Zn2Re2O9(011) surface (C2/m) by r2SCAN meta-GGA → ionization energy 7.24 eV